| Compound | Space group | System | Method | Remark | Result |
|---|---|---|---|---|---|
| sublimation 1/2 Zr2(C6H15NSi)2(NMe2)4(s) → ZrC10H27N3Si(g) (C6H15NSi has SMILES CC(C)(C)[Si](C)(C)[N-2]) | - | molecular crystal in the P21/c structure, primitive cell of 2 formula units | r2SCAN+rVV10//rev-vdW-DF2 | the same calculation in rev-vdW-DF2 missed its lab check on differences between like compounds | static sublimation energy without vibrational contributions 320.7 kJ/mol; enthalpy change on sublimation at 298 K 316.7 kJ/mol |
| an isolated pair of neutral Co and Zn atoms | - | lowest electronic state found, spin-unrestricted | scalar-relativistic ωB97M-V | unlike r2SCAN's | N_α − N_β at R = 1.4 Å 1 |
| 3C-SiC (F-43m) at a substitutional Al doping level of 4.5×10²⁰/cm³ (0.926% of C sites) | - | neutral dopants on a regular lattice, r2SCAN cell of the dopant-free crystal, SOC off | DFT-r2SCAN | not checked against measurements | band velocity relative to the undoped band's (corrected for the array's band folding, valence band, at the level that one hole per dopant would reach) 0.96; spectral weight remaining in the unfolded VB where the Fermi level would lie for one hole per dopant 82 %; share of the band on Al (valence band, at the level that one hole per dopant would reach) 0.2 %; share of the band on the replaced atom before doping (valence band, at the level that one hole per dopant would reach) 0.7 % |
| C-type yttrium oxide | - | Ca_Y, 8a site, 6-fold coordinated by O, average neighbour distance 2.28 Å, at the chemical potentials giving the lowest formation energy, μ_Ca = -5.31 eV and μ_Y = -8.04 eV referenced to the elements | r2SCAN with HSE06 band edges | not checked against measurements | formation energy E_f of the defect with charge +1 for a Fermi level at the top of the valence band 1.72 eV; formation energy E_f of the defect with charge -1 for a Fermi level at the top of the valence band 2.58 eV; E_form (E_F at midgap) -0.25 eV |
| amorphous InGaZnO4 (cooled at 3 K/ps) | - | O atom (bonded to 1 In, 1 Ga and 1 Zn; 3.96 Å from the defect) at interstitial H (charge -1; as H on metal; nearest metals Zn at 1.8 Å, Zn at 2.0 Å, Ga at 2.0 Å, Ga at 2.8 Å and Zn at 3.1 Å) | LAK on r2SCAN geometries | such values missed their lab check; a learned potential made the glass; usually not the lowest form at this charge | ¹⁷O C_Q 4.16 MHz |
| W(001)/Hf0.5Zr0.5O2/W(001) heterostructure with Hf0.5Zr0.5O2 in the orthorhombic phase | - | O atom (bonded to 1 W at 2.00 Å and 3 Zr at 2.12 to 2.44 Å; 1.9 Å into the orthorhombic Hf0.5Zr0.5O2 from the electrode's outer plane that the polarization points away from) in a stack | PBEsol ΔSCF on r2SCAN geometries | atoms' shifts narrowly missed their lab check; one small model of the interface; the shift's zero is unsure by a few tenths of an eV | ΔBE(O 1s) vs. the o-Hf0.5Zr0.5O2 mean at 3–5.5 Å from the metal -0.25 eV; initial-state part of the O 1s shift (relative to the mean line 3 to 5.5 Å from the metal in the orthorhombic Hf0.5Zr0.5O2) 0.45 eV; final-state (screening) part of the O 1s shift (relative to the mean line 3 to 5.5 Å from the metal in the orthorhombic Hf0.5Zr0.5O2) -0.70 eV |
| (01-12) surface of InF3 | - | reaction In* + 3 F* + 2 SiBr4(g) → In vacancy + InFBr2(g) + 2 SiFBr3(g) at a top In atom (originally bonded to 6 F), cell area 1.17 nm² | RPBE//r2SCAN+rVV10 | r2SCAN+rVV10 missed its lab check on which materials etch | total reaction energy per atom removed 0.83 eV |
| amorphous SiO2 with 4.1 OH per nm² | - | reaction O-H* + Ta(NMe2)5 → O-Ta(NMe2)4* + HNMe2 (Ta(NMe2)5 = pentakis(dimethylamido)tantalum) at a full inhibitor layer of (dimethylamino)trimethylsilane (bound by SiMe3(NMe2) + H* → SiC3H9* + C2H7N; 2.8 per nm²), 1.45 nm² cell | rev-vdW-DF2//r2SCAN+rVV10 | not checked against measurements; a higher saddle may lie on the way; one patch of a glass that a learned potential made; the slab has a lower form | energy of the transition state with respect to the separated reactants 2.79 eV; activation energy from the adsorbed state 3.38 eV; increase in TS energy caused by the inhibitor, relative to the uninhibited surface, each at its best site 3.88 eV |
| pristine β-Si3N4(0001) | - | surface Si atom (bonded to 4 N, and to Zn of the adsorbate; 1.8 Å below the adsorbate-free surface's top heavy atom) beside reacted ZnEt2 (split into C2H5Zn (on N and Si) and C2H5 (on Si)), coverage 0.67 × 10¹⁴ cm⁻² | r2SCAN on r2SCAN+rVV10 geometries | the surface is metastable, as it has a lower form; other products may be lower | atoms-in-molecules (AIM) charge on Si in the ground state 3.07 e; q_Bader(Si) with the core hole (hole charge included) 3.01 e |
| PCl3 on clean Ru(0001) | - | coverage 0.99 × 10¹⁴ cm⁻², molecular state | rev-vdW-DF2 | the same calculation in r2SCAN+rVV10 missed its lab check; at best metastable, as a reacted form is lower in r2SCAN+rVV10 | E_ads (negative for stable adsorption) -2.26 eV |
| LuNiC2 | Amm2 | - | TASK | not checked against measurements; the lattice has imaginary phonons at 295 K in one or more functionals | (ρ₀λ)_a, constant mean free path 9.94 ×10⁻¹⁶ Ω m²; ρ₀λ product along b (constant mean free path approximation) 34.3 ×10⁻¹⁶ Ω m²; product of bulk resistivity and electron mean free path for current along c, with constant mean free path 66.9 ×10⁻¹⁶ Ω m²; (ρ₀λ)_avg, average over transport directions, constant mean free path 20.7 ×10⁻¹⁶ Ω m² |
| a (100) superlattice of anatase TiO2 and HfO2 | - | 1 and 1 cation planes in turn, stress-free, space group P21/m, the ideal anatase cell's axes | PBEsol on r2SCAN+rVV10 geometries | not checked against measurements | avg. Hf Born effective charge (BEC, aa component) 5.12 e; average Hf Born charge Z* parallel to b 5.17 e; mean Hf Born charge Z* parallel to the c axis 5.53 e; avg. Ti Born effective charge (BEC, aa component) 5.83 e; average Ti Born charge Z* parallel to b 6.15 e; mean Ti Born charge Z* parallel to the c axis 4.84 e |
| tungsten substituting for indium together with added hydrogen near the amorphous Al2O3/amorphous In3GaZn2O8 interface | - | 0.3 Å into the a-In3GaZn2O8 from interface 1 | HISS | one site in one model; not checked against measurements | binding energy with respect to atomic H (positive = exothermic binding), q = +3 → +3 1.92 eV; binding energy with respect to atomic H (positive = exothermic binding), q = +2 → +2 2.29 eV; dissociation energy for release of a free H atom, E_F = E_VBM of a-In3GaZn2O8 4.74 eV; hydrogen binding energy (positive when bound, relative to the free atom) for a midgap Fermi level in amorphous In3GaZn2O8 3.14 eV; H binding energy with E_F at the conduction band edge of a-In3GaZn2O8 (free-atom reference, positive = bound) 2.12 eV |
| 2H-MoS2 | P63/mmc | P on S's site, 2H polytype, at the measured lattice, charge -1, atom: Mo with 5 S at 2.39 to 2.41 Å and 1 P at 2.44 Å, 2.4 Å from the defect | PBEsol ΔSCF on r2SCAN geometries | such values missed their lab check, which had only other elements | Mo 3d core-level shift (CLS) referenced to the ideal bulk crystal -0.68 eV |
| MeSH adsorbed on TiN(111), with a full layer of O in the places of the next N, and H on one O in three | - | coverage 1.08 per nm², intact | r2SCAN+rVV10 | an idealized termination | sum of the net atomic Bader charges over the adsorbate 0.06 e; adsorbate-induced work-function shift, Δφ 0.02 eV |
| amorphous In-Ga-Zn-O (In:Ga:Zn = 4:2:3) | - | In atom (bonded to 6 O; 2.76 Å from the defect) at interstitial H (charge -1; as a hydroxyl; nearest metals Zn at 2.4 Å, Zn at 2.6 Å, Ga at 2.7 Å, In at 2.8 Å and In at 2.8 Å) | DFT-r2SCAN | not checked against measurements; a learned potential made the glass; metals trap two of the electrons, and in HSE06 such forms are almost never as stable as charge +1; without the cell's charged background, about 0.2 eV higher per unit of positive charge; with the core hole its sign may differ | In 1s BE shift (initial state only) vs. mean In BE of the defect-free film -0.05 eV; initial-state In 1s core-level binding energy shift relative to the same atom in the defect-free structure -0.06 eV |
| the gas-phase dissociative electron attachment e⁻ + GeH(vinyl) → Ge(vinyl) + H⁻ | - | - | PBE0-D3(BJ)//ωB97X-D3(BJ) | not checked against measurements | thermochemical threshold at 0 K 2.24 eV |
| wurtzite AlN | P63mc | Zn on Al's site, charge -1, no free-carrier scattering, 1e20 defects/cm³ | r2SCAN + T-matrix and Boltzmann transport | this method missed its lab check on dopants that give free carriers; the defect's scattering is probably a little low | average phonon-defect scattering rate at 2 THz 0.44 ns⁻¹; average phonon-defect scattering rate at 3 THz 4.2 ns⁻¹; average phonon-defect scattering rate at 4 THz 50 ns⁻¹; average phonon-defect scattering rate at 6 THz 120 ns⁻¹; average phonon-defect scattering rate at 8 THz 74 ns⁻¹; average phonon-defect scattering rate at 12 THz 95 ns⁻¹ |
| amorphous In-Ga-Zn oxide (In:Ga:Zn = 3:1:1) | - | Ga atom (neighbours O at 1.87, 1.91 and 1.96 Å; nearest metal Ga at 2.89 Å; 1.64 Å from the defect) with the most spin in its sphere at an O vacancy holding one H (charge 0; as H on metal; the missing O was bonded to 3 In and 1 Ga; nearest metals Ga at 1.6 Å, In at 2.3 Å, In at 2.5 Å, In at 3.6 Å and Ga at 3.8 Å) | DFT-r2SCAN | a learned potential made the glass; it may ionize in a larger cell; this form is never the stable one in HSE06 | integrated s spin density within the atom's PAW sphere 0.173 electrons; l = 1 projected spin population in the atom's PAW augmentation sphere 0.089 electrons; l = 2 spin population in the atom's PAW augmentation sphere 0.006 electrons |
| step in which surface-bound Al(CH3CH(CH2)CH3)3 and Ti(CH3)Cl3 react to leave Al(CH3CH(CH2)CH3)3Cl and Ti(CH3)Cl2 bound to the aluminum-terminated (110) face of gamma-TiAl | - | - | harmonic transition-state theory on RPBE//rev-vdW-DF2 | may include the slab's own magnetism; the saddle is only one stage's, and another may be higher; DFT didn't follow the whole path | log10 of the reverse rate constant in s⁻¹ at 300 °C, per site at unit coverages 11.4 |
| lutetium monosilicide (LuSi) | Cmcm | V_Si | RPBE + dilute-defect thermodynamics | the same calculation in r2SCAN missed its lab check on diffusion in compounds | E_f^eff (300 °C, stoichiometric) 1.85 eV; apparent activation energy of defect formation at 300 °C for a 0.2 at.% Lu excess 0.00 eV; apparent activation energy of defect formation at 300 °C for a 0.2 at.% Si excess 3.08 eV |
| w-ZnS with a 180° domain wall on (11-20) | - | armchair inversion domain wall, biaxial strain of -2% normal to the polar axis | HSE06 on r2SCAN+rVV10 geometries | not checked against measurements | σ_DW 188.9 mJ/m²; E_a for one-step motion of the whole domain wall, per unit area 147.0 mJ/m² |
| bare Mo(110) surface | - | C atom (in C2H5; bonded to 3 H and C, and to Mo of the surface) of reacted GaEt3 (split into C4H10Ga (on Mo) and C2H5 (on Mo)), coverage 0.89 × 10¹⁴ cm⁻² | r2SCAN ΔSCF on r2SCAN+rVV10 geometries | not checked against measurements; other products may be lower | ΔBE (C 1s, adsorbate-free surface WF added) vs. C bonded to 3 H and C in TEGa gas -0.65 eV; initial-state part of the C 1s shift (relative to C bonded to 3 H and C in gaseous GaEt3, after adding the adsorbate-free surface's work function) 2.20 eV; final-state (screening) part of the C 1s shift (relative to C bonded to 3 H and C in gaseous GaEt3, after adding the adsorbate-free surface's work function) -2.85 eV |
| ZrO2 | Pca21 | interstitial Si, with the pure elements as reservoirs | r2SCAN with HSE06 band edges | a lower state may be missing; an unsure finite-size correction; not checked against measurements | E_form (E_F at midgap) 0.65 eV; lowest-formation-energy charge state at midgap 4 e |
| a-HfO2 with a surface OH coverage of 6.7 per nm² | - | reaction pyrrole → NC4H4* + H* (by N-H scission), 1.19 nm² supercell, gas pressure 10 Pa | transition-state theory on HSE06-D3(BJ)//r2SCAN+rVV10 | r2SCAN+rVV10 missed its lab check on sticking probabilities; a higher saddle may lie on the way; an approximate top, which may be no true saddle; one patch of a glass that a learned potential made; the product can fall back, so it assumes a further step that takes 1 s; with estimated vibrations | log₁₀ of the net reaction rate per surface site (s⁻¹) at 150 °C, side reactions ignored -4.2; log₁₀ of the net reaction rate per surface site (s⁻¹) at 250 °C, side reactions ignored -5.9; log₁₀ of the net reaction rate per surface site (s⁻¹) at 350 °C, side reactions ignored -7.0; log₁₀ of the net reaction rate per surface site (s⁻¹) at 450 °C, side reactions ignored -7.8 |
| aqueous cleavage of the Ga-N bond of [Ga(OH)3-NH2]⁻ (a cluster model of GaN in an alkali) by acid hydrolysis with H3O⁺ | - | explicit solvation by 3 extra waters, 1 molar etchant, hydrolytic mechanism | ωB97M-V/SMD//B3LYP-D4 | this method missed its lab check; includes the metal's uptake of water; the metal may hold too few waters | relative electronic energy of the pre-reactive complex (separated reactants set to zero) -174.5 kJ/mol; E_el(TS) − ΣE_el(isolated reactants) for Ga–N cleavage -128.6 kJ/mol; product complex (PC) electronic energy relative to infinitely separated reactants -174.9 kJ/mol |
| Al- and W-codoped o-Hf0.5Zr0.5O2 (Pca2₁), Al at 12.5% and W at 6.25% of the cation sublattice | - | zero stress, single Hf13Zr13Al4W2O64 SQS, single domain, axis 1 ∥ long axis, axis 3 ∥ P (fluorite reference) | DFT-PBEsol | not checked against measurements; uncertain, as one strain is very soft | piezoelectric strain coefficient d33 -4.1 pm/V; piezoelectric strain coefficient d31 -15.5 pm/V; piezoelectric strain coefficient d32 -3.5 pm/V; piezoelectric strain coefficient d15 -17.8 pm/V; piezoelectric strain coefficient d24 9.2 pm/V |
| polar o-ZrO2 with 6.25% of the cations replaced by Al and 1.56% of the O sites left vacant as compensation | - | Zr30Al2O63 SQS supercell, one configuration, matched to the polar phase's (001) plane at -2% biaxial strain, own lowest-energy orientation | r2SCAN+rVV10 | not checked against measurements | shortest edge length of the pseudo-cubic unit cell 4.943 Å; median of the three pseudocubic lattice parameters 5.151 Å; longest edge of the pseudocubic cell 5.274 Å |
| CHC* dissociation into CH* and C* on the Al-terminated RuAl(100) surface | - | - | harmonic transition-state theory on optB88-vdW//rev-vdW-DF2 | the same calculation in rev-vdW-DF2 missed its lab check on barriers | log₁₀ of the forward rate constant k_f (s⁻¹) at 200 °C -5.2; log₁₀ of the forward rate constant k_f (s⁻¹) at 300 °C -2.1; log₁₀ of the forward rate constant k_f (s⁻¹) at 400 °C 0.1; log10 of the reverse rate constant in s⁻¹ at 300 °C, per site at unit coverages 5.1 |
| GaSb | F-43m | slip by 1/6[11-2] on (111), in the glide set, under 3% compressive strain along the plane's normal, counting the work against that constant stress | LDA on r2SCAN geometries | not checked against measurements | unstable stacking-fault energy, relaxed only along the normal 1238 mJ/m²; γ-surface energy at the full slip vector, atoms relaxed only perpendicular to the slip plane 61.0 mJ/m² |
| an isolated pair of neutral Ca and Mo atoms | - | lowest electronic state found, head-on collision, by centre-of-mass energy | scalar-relativistic LDA | not checked against measurements | closest-approach distance at 1000 eV 0.569 Å; closest-approach distance at 3000 eV 0.3901 Å |
| monoclinic (P21/c) Hf0.5Zr0.5O2 with Ga on 6.25% of the cation sites and compensating vacancies on 1.56% of the O sites | - | clamped to the polar phase's (001) plane at -2% biaxial strain, in its own lowest orientation, one quasi-random Hf15Zr15Ga2O63 cell | HSE06 on r2SCAN+rVV10 geometries | not checked against measurements | ΔE_HOMO relative to the polar Pca2_1 film, aligned at the anions -0.08 eV; conduction band minimum relative to that of the polar Pca21 film (aligned at the anions) 0.00 eV |